Relaxed structures from a DFT study of interstitial O near the interface of monoclinic ZrO2(001) on amorphous SiO2

They can include metastable forms and reference structures, such as a clean host or a free molecule. Learned potentials proposed many of the starting structures, and made any amorphous part.

A periodic cell (O179Si39Zr50, charge -1, net moment 1 μB), relaxed in r2SCAN:
268
Lattice="11.5549 0 0 0.1303 11.6515 0 0 0 26.6745" pbc="T T T"
O 10.624 1.859 0.102
O 0.586 4.123 0.053
O 2.924 8.714 0.096
O 8.04 8.918 0.114
O 3.5 11.42 0.061
O 1.206 6.812 0.211
O 6.216 4.188 0.304
O 2.82 2.295 0.495
O 0.616 9.39 0.491
O 7.529 0.281 0.611
O 9.779 5.34 0.562
Zr 5.762 11.489 0.638
O 5.499 7.057 0.803
Zr 3.563 6.818 0.992
Zr 10.102 9.082 0.98
Zr 0.825 2.26 1.238
Zr 7.837 4.539 1.219
Zr 9.217 0.8 1.397
Zr 4.779 3.208 1.373
Zr 2.452 10.189 1.55
Zr 0.163 5.636 1.59
Zr 6.89 8.055 1.671
O 1.225 0.326 1.79
O 8.4 2.729 1.81
O 3.667 4.917 1.776
O 5.926 9.817 1.891
O 10.769 7.433 2.038
O 5.523 1.471 2.367
O 10.219 10.792 2.416
O 7.826 6.22 2.471
O 0.93 3.819 2.562
O 3.33 8.45 2.59
O 8.711 8.738 2.737
O 10.924 1.764 2.762
O 6.365 4.056 2.837
O 1.756 6.33 2.825
O 3.907 11.06 2.793
O 3.555 2.865 3.237
O 8.204 0.573 3.287
O 10.434 5.173 3.258
O 1.261 9.82 3.275
O 5.955 7.654 3.521
Zr 0.231 0.012 3.684
Zr 7.215 2.328 3.707
Zr 2.666 4.653 3.734
Zr 9.593 7.04 3.74
Zr 4.897 9.438 3.771
Zr 4.02 1.07 4.036
Zr 1.806 8.014 4.146
Zr 8.756 10.403 4.105
Zr 10.957 3.394 4.176
Zr 6.39 5.743 4.183
O 1.967 0.784 4.444
O 8.943 3.058 4.543
O 4.381 5.427 4.507
O 6.732 10.12 4.484
O 11.343 7.603 4.611
O 5.912 1.343 5.055
O 1.319 3.675 5.135
O 8.293 5.988 5.148
O 10.637 10.652 5.072
O 3.682 8.328 5.188
O 11.26 1.488 5.381
O 6.676 3.819 5.424
O 9.05 8.461 5.409
O 4.436 10.819 5.381
O 2.105 6.129 5.454
O 3.626 2.091 5.926
O 1.382 9.077 5.939
O 8.357 11.427 5.947
O 10.585 4.441 5.996
O 6.014 6.657 6.088
Zr 1.615 1.754 6.337
Zr 6.349 11.057 6.339
Zr 8.555 4.094 6.401
Zr 3.973 6.411 6.428
Zr 10.953 8.693 6.392
Zr 9.987 0.43 6.745
Zr 5.364 2.779 6.746
Zr 0.786 5.112 6.826
Zr 7.771 7.411 6.823
Zr 3.142 9.74 6.779
O 6.789 9.205 7.14
O 2.184 11.552 7.095
O 9.073 2.276 7.199
O 4.42 4.581 7.194
O 11.437 6.926 7.298
O 6.253 1.072 7.697
O 10.964 10.376 7.686
O 1.658 3.396 7.761
O 8.643 5.712 7.825
O 4.034 8.035 7.808
O 0.115 1.299 8.012
O 4.836 10.608 7.982
O 7.085 3.654 8.053
O 2.479 5.965 8.101
O 9.441 8.262 8.082
O 2.01 9.376 8.546
O 8.877 0.092 8.558
O 4.291 2.452 8.577
O 11.227 4.75 8.682
O 6.713 7.098 8.738
Zr 7.981 1.901 8.976
Zr 3.347 4.248 9.047
Zr 5.717 8.891 9.005
Zr 1.108 11.215 8.952
Zr 10.318 6.583 9.143
Zr 4.733 0.616 9.334
Zr 0.156 2.93 9.439
Zr 9.457 9.928 9.402
Zr 7.154 5.262 9.5
Zr 2.515 7.628 9.508
O 2.728 0.25 9.737
O 7.456 9.624 9.775
O 5.139 4.919 9.931
O 9.717 2.438 9.971
O 0.541 7.157 9.999
O 6.625 0.865 10.312
O 11.337 10.232 10.261
O 2.025 3.212 10.373
O 4.445 7.815 10.444
O 9.022 5.455 10.497
O 0.47 1.008 10.629
O 7.403 3.329 10.613
O 5.186 10.322 10.579
O 2.861 5.647 10.713
O 9.779 8.006 10.782
O 4.339 1.658 11.124
O 2.118 8.944 11.166
O 9.025 11.078 11.189
O 11.331 3.912 11.343
Zr 2.325 1.237 11.624
O 6.742 6.174 11.575
Zr 9.28 3.656 11.703
Zr 4.737 5.964 11.721
Zr 7.112 10.56 11.681
Zr 0.114 8.343 11.792
Zr 10.682 0.01 11.913
Zr 6.16 2.232 11.867
Zr 3.876 9.556 11.967
Zr 1.553 4.651 12.128
Zr 8.477 7.087 12.42
O 7.58 8.834 12.41
O 3.042 11.249 12.413
O 5.02 3.885 12.588
O 1.483 6.957 12.643
O 11.038 9.932 12.765
O 9.674 1.678 12.935
O 7.244 0.701 12.965
O 2.557 2.934 12.955
O 7.641 3.112 13.147
O 4.031 7.782 13.062
O 0.671 0.647 13.244
O 9.448 4.959 13.207
O 10.561 7.122 13.244
O 5.493 10.628 13.156
O 3.302 5.463 13.368
O 4.759 1.604 13.679
Si 4.019 3.129 13.657
Si 2.739 6.962 13.662
Si 8.265 1.738 13.761
O 0.473 4.861 13.751
Si 10.665 5.656 14.05
Si 5.026 0.06 14.316
O 1.58 9.905 14.316
O 8.11 6.973 14.372
Si 0.814 11.369 14.559
O 2.323 7.502 15.125
O 3.914 11.103 15.11
O 10.867 11.075 15.148
O 3.957 3.576 15.158
O 8.176 1.702 15.382
O 6.106 0.282 15.476
Si 1.616 8.881 15.598
O 9.058 9.111 15.593
O 10.502 5.504 15.652
O 1.516 0.407 15.786
Si 8.203 7.721 15.791
O 11.624 8.692 15.997
Si 10.427 9.799 16.076
O 6.718 8.04 16.285
Si 6.858 1.407 16.354
Si 2.916 11.214 16.365
O 5.983 2.767 16.573
Si 4.603 3.657 16.642
O 2.422 9.705 16.747
O 4.678 5.236 16.936
O 8.873 6.855 17.006
Si 10.174 5.922 17.194
O 4.477 7.842 17.472
O 3.476 0.325 17.592
O 3.483 2.982 17.585
O 10.286 10.333 17.576
Si 6.028 8.296 17.728
O 7.18 0.712 17.774
O 11.387 6.803 17.792
O 2.365 6.245 17.862
Si 3.983 6.349 17.934
O 6.358 9.866 18.004
O 10.033 4.697 18.289
Si 3.1 1.674 18.428
O 1.523 1.602 18.737
Si 1.068 6.499 18.783
Si 7.047 11.093 18.789
O 6.573 7.42 18.949
Si 10.114 10.66 19.139
O 6.138 4.549 19.345
O 4.44 6.092 19.432
O 8.516 10.764 19.432
O 10.791 0.369 19.47
O 4.009 1.71 19.742
Si 10.794 4.395 19.735
O 0.64 5.224 19.689
O 1.299 7.788 19.717
Si 0.376 1.441 19.872
Si 6.116 6.123 19.898
O 5.97 11.431 19.947
O 11.158 2.841 19.963
O 10.821 9.493 20.02
O 7.731 5.818 20.384
O 1.821 10.209 20.513
Si 0.717 9.008 20.566
Si 4.851 0.773 20.743
O 9.949 4.786 21.061
O 1.153 0.983 21.248
O 5.645 6.628 21.452
O 3.679 -0.001 21.608
O 5.876 1.688 21.578
Si 8.45 5.103 21.595
Si 2.208 11.333 21.63
O 7.721 3.695 22.112
O 0.553 8.578 22.127
O 5.122 4.115 22.159
Si 6.271 3.015 22.396
Si 5.113 5.68 22.601
O 8.497 6.148 22.877
O 1.745 10.706 23.083
O 3.643 5.917 23.21
Si 0.785 9.426 23.476
O 6.101 5.825 23.904
O 6.138 2.479 23.952
Si 7.496 6.584 24.075
O 10.92 9.911 24.061
O 7.241 8.167 24.337
O 10.228 0.71 24.405
O 1.756 4.741 24.42
O 11.39 3.001 24.474
O 8.404 10.458 24.547
O 3.582 1.453 24.627
Si 3.284 5.211 24.621
O 1.384 8.479 24.647
O 10.812 5.514 24.836
Si 4.87 2.452 24.93
Si 9.921 10.862 24.87
O 4.185 3.908 25.017
Si 0.378 4.391 25.116
Si 11.222 1.622 25.255
Si 7.395 9.446 25.329
O 8.213 6.038 25.458
O 1.163 1.055 25.7
O 6.06 10.247 25.749
O 3.494 6.227 25.816
Si 9.784 6.234 25.851
Si 2.799 1.098 26.005
O 10.228 7.751 26.076
Si 1.425 8.293 26.244
O 5.283 1.84 26.402
O 10.067 10.865 26.492

A periodic cell (O179Si39Zr50), relaxed in HSE06:
268
Lattice="11.5549 0 0 0.1303 11.6515 0 0 0 26.6745" pbc="T T T"
O 0.532 4.139 0.097
O 2.895 8.724 0.141
O 8.012 8.916 0.121
O 3.482 11.44 0.104
O 10.6 1.867 0.158
O 1.183 6.822 0.244
O 6.24 4.197 0.357
O 2.8 2.318 0.543
O 9.708 5.371 0.544
O 0.592 9.398 0.536
O 7.508 0.292 0.663
Zr 5.753 11.506 0.686
O 5.468 7.094 0.825
Zr 3.548 6.838 1.025
Zr 10.085 9.088 1.006
Zr 0.805 2.264 1.277
Zr 7.839 4.523 1.291
Zr 9.197 0.8 1.444
Zr 4.786 3.228 1.424
Zr 0.137 5.649 1.619
Zr 2.44 10.201 1.59
Zr 6.871 8.06 1.695
O 1.216 0.335 1.821
O 3.68 4.937 1.807
O 8.389 2.715 1.859
O 5.919 9.822 1.91
O 10.735 7.427 2.048
O 5.507 1.482 2.389
O 10.203 10.795 2.444
O 7.801 6.227 2.499
O 0.917 3.829 2.586
O 3.316 8.457 2.617
O 8.701 8.738 2.746
O 10.926 1.766 2.788
O 1.742 6.329 2.836
O 3.908 11.061 2.814
O 6.367 4.048 2.876
O 8.202 0.572 3.325
O 3.563 2.881 3.264
O 10.414 5.173 3.258
O 1.266 9.832 3.304
O 5.941 7.657 3.53
Zr 0.229 0.016 3.702
Zr 7.219 2.324 3.741
Zr 2.662 4.661 3.744
Zr 9.583 7.041 3.752
Zr 4.894 9.439 3.784
Zr 4.014 1.076 4.053
Zr 8.753 10.398 4.126
Zr 10.957 3.398 4.195
Zr 6.38 5.751 4.206
Zr 1.802 8.015 4.165
O 1.968 0.794 4.451
O 8.947 3.07 4.549
O 4.379 5.426 4.524
O 6.732 10.114 4.496
O 11.339 7.611 4.607
O 5.905 1.34 5.063
O 1.318 3.676 5.145
O 10.633 10.657 5.079
O 8.283 5.99 5.154
O 3.678 8.328 5.198
O 11.268 1.482 5.381
O 6.687 3.806 5.437
O 9.06 8.448 5.413
O 4.446 10.807 5.386
O 2.115 6.123 5.456
O 3.631 2.079 5.936
O 10.592 4.435 5.997
O 1.388 9.055 5.953
O 8.361 11.4 5.962
O 6.016 6.654 6.09
Zr 1.623 1.749 6.33
Zr 6.356 11.043 6.337
Zr 8.563 4.088 6.398
Zr 3.979 6.401 6.429
Zr 10.962 8.678 6.39
Zr 9.995 0.42 6.74
Zr 5.368 2.771 6.749
Zr 0.795 5.104 6.828
Zr 7.777 7.401 6.826
Zr 3.153 9.73 6.781
O 6.798 9.19 7.139
O 2.189 11.536 7.078
O 9.06 2.253 7.166
O 4.434 4.574 7.197
O 11.444 6.913 7.288
O 6.258 1.064 7.686
O 10.973 10.366 7.672
O 1.672 3.389 7.758
O 8.647 5.707 7.812
O 4.044 8.026 7.807
O 0.137 1.291 7.987
O 7.108 3.647 8.045
O 4.859 10.594 7.972
O 2.503 5.951 8.096
O 9.463 8.243 8.079
O 2.043 9.374 8.548
O 8.909 0.086 8.556
O 4.32 2.449 8.576
O 11.255 4.745 8.662
O 6.724 7.082 8.727
Zr 8.002 1.893 8.945
Zr 1.131 11.207 8.914
Zr 3.375 4.239 9.036
Zr 5.734 8.872 8.985
Zr 10.338 6.563 9.128
Zr 4.764 0.605 9.315
Zr 0.189 2.925 9.412
Zr 9.475 9.916 9.376
Zr 7.173 5.25 9.482
Zr 2.531 7.617 9.497
O 2.76 0.244 9.703
O 7.48 9.596 9.754
O 9.743 2.47 9.891
O 5.162 4.913 9.935
O 0.564 7.143 9.978
O 11.365 10.209 10.218
O 6.654 0.854 10.281
O 2.052 3.201 10.359
O 9.032 5.421 10.444
O 4.462 7.798 10.437
O 0.512 0.984 10.585
O 7.431 3.31 10.587
O 5.216 10.292 10.56
O 2.889 5.626 10.71
O 9.81 7.946 10.794
O 4.38 1.632 11.104
O 2.144 8.89 11.162
O 9.07 10.998 11.17
O 11.365 3.91 11.295
Zr 2.37 1.201 11.571
Zr 9.321 3.645 11.628
O 6.766 6.168 11.584
Zr 7.145 10.514 11.638
Zr 4.766 5.955 11.703
Zr 6.206 2.208 11.833
Zr 0.139 8.28 11.779
Zr 10.882 11.578 11.842
Zr 3.898 9.525 11.94
Zr 1.596 4.61 12.102
O 7.606 8.81 12.41
O 3.069 11.216 12.369
Zr 8.492 7.078 12.453
O 5.074 3.863 12.589
O 9.755 1.632 12.739
O 1.496 6.914 12.659
O 11.117 9.881 12.741
O 7.299 0.643 12.873
O 2.61 2.889 12.91
O 7.734 3.029 13.102
O 9.437 4.963 13.14
O 4.038 7.763 13.055
O 5.522 10.587 13.135
O 0.683 0.588 13.203
O 10.579 7.092 13.256
O 3.329 5.436 13.367
O 4.859 1.58 13.632
Si 8.39 1.636 13.608
Si 4.069 3.073 13.612
O 0.475 4.797 13.695
Si 2.759 6.934 13.665
Si 10.675 5.598 13.992
Si 5.111 0.045 14.277
O 1.614 9.874 14.326
O 8.143 7.005 14.434
Si 0.821 11.324 14.523
O 3.941 3.422 15.14
O 2.35 7.488 15.139
O 3.988 11.203 15.122
O 8.477 1.446 15.213
O 10.893 11.031 15.157
O 6.245 0.227 15.399
O 10.495 5.386 15.589
Si 1.681 8.889 15.624
O 1.514 0.39 15.736
O 9.123 9.095 15.71
Si 8.303 7.689 15.871
O 0.163 8.746 16.145
Si 7.179 1.256 16.194
O 6.617 2.819 16.249
Si 10.485 9.816 16.163
Si 2.94 11.266 16.329
O 6.846 7.948 16.505
Si 4.239 3.727 16.669
O 2.556 9.725 16.716
O 4.374 5.321 16.764
O 9.041 6.822 17.05
Si 10.297 5.816 17.132
O 5.544 2.853 17.205
O 3.384 0.452 17.568
O 3.058 3.133 17.588
O 0.075 6.571 17.647
O 10.296 10.402 17.646
O 7.364 0.688 17.681
O 4.58 7.84 17.689
Si 6.101 8.406 17.847
O 6.299 9.994 17.946
Si 4.096 6.326 18.002
O 10.081 4.635 18.26
Si 2.896 1.749 18.412
O 2.55 6.246 18.36
Si 7.031 11.188 18.749
O 1.349 1.544 18.78
Si 1.067 6.467 18.906
O 4.986 5.744 19.218
Si 10.026 10.692 19.204
O 6.641 7.777 19.253
O 8.422 10.75 19.467
O 10.628 0.417 19.606
O 3.858 1.849 19.694
O 1.084 7.821 19.748
Si 10.736 4.389 19.753
O 0.557 5.242 19.826
O 5.911 11.642 19.814
Si 0.259 1.441 19.968
O 11.09 2.864 20.097
Si 6.117 6.494 20.085
O 10.69 9.533 20.117
O 7.346 5.506 20.36
O 1.712 10.218 20.53
Si 4.735 0.891 20.65
Si 0.588 9.042 20.633
O 9.758 4.864 20.95
O 1.074 0.982 21.312
O 3.613 0.032 21.494
O 5.719 1.808 21.528
O 5.414 6.876 21.505
Si 8.298 5.045 21.577
Si 2.151 11.336 21.633
O 5.196 4.283 22.082
O 7.702 3.632 22.168
O 0.488 8.598 22.187
Si 6.196 3.055 22.411
Si 5.035 5.793 22.648
O 8.31 6.231 22.705
O 1.76 10.694 23.093
O 3.56 5.917 23.237
Si 0.771 9.449 23.527
O 6.039 2.499 23.933
O 6.039 5.966 23.905
Si 7.463 6.687 24.026
O 10.921 9.962 24.108
O 7.225 8.258 24.302
O 10.205 0.74 24.457
O 11.336 3.024 24.523
O 1.73 4.712 24.47
O 8.393 10.501 24.579
O 3.533 1.477 24.675
Si 3.237 5.22 24.671
O 1.369 8.503 24.691
O 10.817 5.552 24.849
Si 9.905 10.894 24.917
Si 4.817 2.467 24.971
O 4.178 3.941 25.021
Si 0.341 4.403 25.162
Si 11.192 1.649 25.312
O 8.241 6.096 25.321
Si 7.378 9.495 25.357
O 1.137 1.097 25.759
O 3.461 6.244 25.846
Si 9.767 6.27 25.843
O 6.048 10.293 25.779
Si 2.774 1.119 26.066
O 10.217 7.779 26.099
Si 1.398 8.305 26.29
O 5.258 1.871 26.431
O 10.039 10.875 26.536

A periodic cell (O179Si39Zr50, charge -1, net moment 1 μB), relaxed in HSE06:
268
Lattice="11.5549 0 0 0.1303 11.6515 0 0 0 26.6745" pbc="T T T"
O 0.527 4.133 0.1
O 2.89 8.72 0.143
O 8.004 8.899 0.119
O 3.473 11.428 0.107
O 10.595 1.857 0.159
O 1.179 6.821 0.233
O 6.236 4.188 0.36
O 9.701 5.366 0.538
O 0.586 9.392 0.538
O 2.788 2.305 0.553
O 7.501 0.276 0.67
Zr 5.745 11.491 0.689
O 5.457 7.083 0.829
Zr 3.535 6.829 1.014
Zr 10.076 9.08 1.003
Zr 0.796 2.256 1.281
Zr 7.835 4.514 1.291
Zr 9.19 0.79 1.447
Zr 4.781 3.222 1.438
Zr 0.129 5.645 1.617
Zr 2.43 10.193 1.594
Zr 6.862 8.049 1.697
O 1.204 0.326 1.822
O 3.663 4.928 1.799
O 8.382 2.705 1.856
O 5.908 9.809 1.909
O 10.726 7.42 2.045
O 5.501 1.473 2.403
O 10.194 10.785 2.443
O 7.791 6.218 2.497
O 0.907 3.821 2.588
O 3.305 8.448 2.616
O 8.692 8.73 2.745
O 10.916 1.758 2.792
O 1.729 6.323 2.83
O 3.899 11.054 2.812
O 6.358 4.04 2.875
O 8.198 0.566 3.328
O 3.56 2.879 3.272
O 10.405 5.166 3.254
O 1.257 9.826 3.307
O 5.937 7.653 3.533
Zr 0.219 0.01 3.71
Zr 7.207 2.315 3.744
Zr 2.648 4.657 3.747
Zr 9.573 7.035 3.753
Zr 4.882 9.431 3.786
Zr 4.004 1.068 4.061
Zr 8.743 10.391 4.131
Zr 10.947 3.391 4.201
Zr 6.37 5.744 4.208
Zr 1.79 8.007 4.168
O 1.956 0.791 4.449
O 8.936 3.064 4.546
O 4.366 5.427 4.513
O 6.721 10.113 4.49
O 11.326 7.604 4.605
O 5.896 1.335 5.066
O 1.309 3.67 5.148
O 10.624 10.652 5.082
O 8.274 5.985 5.151
O 3.665 8.325 5.195
O 11.258 1.476 5.388
O 6.675 3.801 5.43
O 2.101 6.117 5.448
O 9.049 8.444 5.411
O 4.433 10.804 5.38
O 3.619 2.062 5.944
O 10.579 4.427 5.996
O 1.373 9.042 5.952
O 8.351 11.392 5.962
O 6.004 6.643 6.089
Zr 1.609 1.739 6.343
Zr 6.342 11.038 6.338
Zr 8.549 4.08 6.4
Zr 3.964 6.397 6.428
Zr 10.948 8.67 6.399
Zr 9.983 0.41 6.753
Zr 5.358 2.768 6.753
Zr 0.783 5.094 6.837
Zr 7.765 7.396 6.83
Zr 3.135 9.726 6.785
O 6.784 9.185 7.13
O 2.164 11.527 7.073
O 9.051 2.246 7.167
O 4.411 4.566 7.182
O 11.428 6.902 7.285
O 6.242 1.055 7.68
O 10.959 10.353 7.68
O 1.659 3.376 7.762
O 8.632 5.699 7.804
O 4.027 8.019 7.798
O 0.12 1.279 8.002
O 7.091 3.639 8.029
O 4.84 10.586 7.959
O 2.484 5.943 8.084
O 9.448 8.237 8.08
O 2.027 9.37 8.544
O 8.894 0.077 8.557
O 4.317 2.453 8.58
O 11.244 4.734 8.664
O 6.72 7.084 8.72
Zr 7.984 1.884 8.947
Zr 1.111 11.201 8.937
Zr 3.359 4.238 9.036
Zr 5.721 8.869 8.982
Zr 10.321 6.556 9.138
Zr 4.737 0.596 9.312
Zr 0.173 2.916 9.436
Zr 9.465 9.908 9.399
Zr 7.161 5.245 9.482
Zr 2.512 7.61 9.501
O 2.731 0.26 9.686
O 7.465 9.598 9.754
O 9.727 2.442 9.904
O 5.145 4.927 9.906
O 0.542 7.136 9.978
O 11.348 10.215 10.239
O 6.634 0.847 10.267
O 2.047 3.199 10.367
O 9.026 5.402 10.428
O 4.447 7.803 10.418
O 5.197 10.295 10.533
O 0.489 0.983 10.619
O 7.414 3.303 10.559
O 2.869 5.631 10.693
O 9.791 7.951 10.788
O 4.355 1.596 11.101
O 2.123 8.876 11.146
O 9.054 11.005 11.182
O 11.353 3.881 11.305
Zr 2.353 1.208 11.597
Zr 9.294 3.626 11.634
O 6.758 6.161 11.569
Zr 7.123 10.524 11.641
Zr 4.751 5.943 11.7
Zr 6.176 2.203 11.82
Zr 0.122 8.284 11.787
Zr 3.888 9.521 11.919
Zr 10.855 11.595 11.899
Zr 1.603 4.6 12.121
O 2.999 11.188 12.331
O 7.575 8.814 12.405
O 5.04 3.857 12.513
Zr 8.466 7.08 12.472
O 1.478 6.941 12.677
O 9.698 1.627 12.833
O 11.092 9.88 12.754
O 7.262 0.659 12.868
O 2.622 2.886 12.937
O 4.043 7.764 13.027
O 7.687 3.057 13.059
O 9.418 4.958 13.118
O 5.456 10.586 13.085
O 10.558 7.083 13.249
O 0.658 0.617 13.254
O 3.312 5.458 13.317
O 4.879 1.581 13.631
Si 4.096 3.092 13.637
Si 8.299 1.678 13.666
O 0.46 4.801 13.68
Si 2.761 6.953 13.662
Si 10.651 5.585 13.982
Si 5.109 0.025 14.27
O 8.141 6.992 14.433
O 1.609 9.93 14.351
Si 0.82 11.372 14.589
O 4.066 3.615 15.092
O 2.383 7.538 15.124
O 3.945 11.28 15.102
O 10.891 11.049 15.207
O 8.226 1.61 15.271
O 6.44 11.639 15.329
O 10.448 5.324 15.564
Si 1.71 8.925 15.632
O 9.154 9.072 15.651
O 1.505 0.428 15.811
Si 8.329 7.676 15.876
O 0.193 8.742 16.143
Si 6.897 1.229 16.205
Si 10.495 9.788 16.165
O 5.791 2.34 16.331
Si 2.961 11.315 16.367
Si 4.829 3.805 16.548
O 6.886 7.934 16.521
O 4.214 5.425 16.683
O 2.583 9.761 16.724
O 6.307 4.495 16.832
O 9.124 6.849 17.043
Si 10.329 5.782 17.11
O 0.174 6.461 17.54
O 3.45 0.45 17.612
O 3.731 3.139 17.609
O 7.315 0.683 17.667
O 10.28 10.272 17.676
O 4.647 7.871 17.771
Si 6.187 8.36 17.901
Si 4.106 6.334 17.974
O 6.496 9.925 18.056
O 10.097 4.64 18.274
Si 3.203 1.868 18.39
O 2.597 6.406 18.51
O 1.612 1.91 18.72
Si 7.132 11.208 18.789
Si 1.065 6.501 18.88
O 4.997 5.688 19.175
Si 10.149 10.828 19.175
O 10.922 0.51 19.268
O 6.748 7.658 19.267
O 8.572 10.989 19.516
O 0.841 7.888 19.642
Si 0.476 1.55 19.811
O 4.018 1.799 19.776
Si 10.772 4.4 19.759
O 0.558 5.302 19.839
O 6.007 11.562 19.891
Si 6.14 6.382 20.047
O 11.183 2.886 20.094
O 10.757 9.796 20.261
O 7.34 5.367 20.376
O 1.851 10.138 20.531
Si 0.605 9.092 20.634
Si 4.848 0.819 20.725
O 9.784 4.824 20.971
O 1.217 0.961 21.154
O 5.438 6.781 21.476
O 5.839 1.705 21.638
Si 8.322 4.995 21.592
Si 2.235 11.312 21.592
O 3.837 11.625 21.559
O 5.229 4.193 22.119
O 0.532 8.592 22.178
O 7.759 3.597 22.255
Si 6.26 2.999 22.474
Si 5.057 5.723 22.629
O 8.316 6.218 22.69
O 1.747 10.733 23.061
O 3.579 5.853 23.219
Si 0.786 9.469 23.506
O 6.045 5.936 23.898
O 6.08 2.49 24.012
Si 7.462 6.669 24.006
O 10.927 9.963 24.091
O 7.216 8.24 24.298
O 10.195 0.734 24.459
O 11.334 3.016 24.528
O 1.736 4.698 24.48
O 8.393 10.48 24.576
O 3.543 1.471 24.691
Si 3.247 5.204 24.669
O 1.38 8.535 24.688
O 10.823 5.546 24.849
Si 9.905 10.881 24.907
Si 4.826 2.458 25.004
O 4.178 3.928 25.062
Si 0.344 4.395 25.164
Si 11.186 1.639 25.312
O 8.245 6.089 25.307
Si 7.373 9.477 25.351
O 1.132 1.087 25.756
O 3.462 6.252 25.827
Si 9.766 6.265 25.835
O 6.048 10.281 25.78
Si 2.768 1.11 26.071
O 10.216 7.773 26.093
Si 1.394 8.307 26.282
O 5.247 1.855 26.467
O 10.035 10.861 26.529
